Calculated properties

GW (G₀W₀@LDA) predicts that cubic caesium lead chloride ((001) biaxial strain, ε = -3%) has a calculated band gap of 2.60 eV.

hybrid DFT (HSE06) predicts that Mg2Ni3Si [R-3m] (-3% uniaxial strain along [0001]) has a calculated band gap of 0.00 eV.

HSE06+D3 gives HfMo2S8 [P-3m1] a calculated band gap of 1.23 eV.

DFT-PBEsol predicts that Cs₂InBiI₆ [Fm3̄m] ((111) plane strained biaxially by +3%) has a calculated band gap of 0.22 eV.

hybrid DFT (HSE06) predicts that CaNiPt3S5O3 [Cm] (remark: not the ground state) has a calculated band gap of 1.41 eV.

PBEsol+DMFT gives Y2FeCo3 [R-3m] a calculated band gap of 0.00 eV.

DD-PBE0 predicts that C$_6$H$_{12}$O$_6$Re$_2$S$_2$ [P-1] (P = 2 GPa) has a calculated band gap of 4.17 eV.

DFT (r2SCAN) predicts that W$_2$MoCo$_3$ [Pmm2] (P = 6 GPa) has a calculated band gap of 0.00 eV.

DFT-PBEsol gives Ag$_2$In [C2/m] a calculated band gap of 0.00 eV.

hybrid DFT (HSE06) predicts that α-PbO [P4/nmm] (+1% uniaxial strain along [100]) has a calculated band gap of 1.88 eV. In the lab, unstrained PbO (tetragonal, P4/nmm) shows a band gap of 1.9 eV (indirect).

GAM predicts that RuNi$_5$Cu$_2$ [P-6m2] has a calculated band gap of 0.00 eV.

r2SCAN+D3(BJ) predicts that tellurium(IV) oxide [C2] has a calculated band gap of 3.41 eV. As measured, TeO2 (P41212) has an optical gap of 3.5 eV.